F₇NiRb₃ [P4/mbm] by r2SCAN => formation energy -2.56 eV/atom
BiSe₃Y [R3m] by r2SCAN+rVV10 => formation energy -1.28 eV/atom
Tl3Cr4O12 [R3] by r2SCAN+U => formation energy -1.62 eV/atom
As2OI4 [P-1] by r2SCAN+D4 => formation energy -0.40 eV/atom
AuSe₃Tl [C2/c] by vdW-DF3-opt2 => formation energy -0.09 eV/atom
Cu₂La₄O₄Se₃ [I4/mmm] by r2SCAN+rVV10 => formation energy -2.70 eV/atom
N₄Si₃ [Pbam] by r2SCAN => formation energy -1.24 eV/atom [lab value: N4Si3 (β, P63): formation enthalpy = -827.8 kJ/mol]
Li2MgS2 [P-3m1] by r2SCAN => formation energy -1.56 eV/atom